Calculated properties

Cs2W(O2)4 in P21/c
functional: r2SCANh
electronic permittivity: 2.60
lowest optical vibration at Γ: 30 cm⁻¹
highest vibration at Γ, with the longitudinal shift: 957 cm⁻¹